Simulation summary

ZrReSi in P4/nmm by r2SCAN (remark: the magnetic order is undecided) -> total magnetic moment per atom 0.10 μ_B/atom
cubic ZrN by r2SCAN -> total magnetic moment per atom 0.00 μ_B/atom